First-principles data

[r2SCAN+rVV10] RbLi₁₁TaSb₃S₁₆ (space group P2₁): E_f = -1.07 eV per atom
[r2SCAN] Cu₆Mg₄TaAsO₁₂ (space group C2/m): E_f = -1.88 eV per atom
[r2SCAN+rVV10] LiRhCdSn (space group F4̄3m): E_f = -0.42 eV per atom
[r2SCAN] RuPd₂Al₂Pb (space group P4/mmm): E_f = -0.62 eV per atom
[r2SCAN] LiCa2YSeS3 (space group Pnma): E_f = -2.24 eV per atom
[r2SCAN] Nd₂PmPa₃O₁₂ (space group Fddd): E_f = -3.94 eV per atom
[r2SCAN] Sc₃HfAs₄ (space group Pm3̄m): E_f = -1.50 eV per atom
[LDA] RbBaZrNbO₆ (space group F4̄3m): E_f = -3.26 eV per atom